Computed values

FeScSb2O6 [Immm] | r²SCAN+U+rVV10 | crystal density 5.07 g/cc | E_hull (compound itself excluded from the hull) 209 meV per atom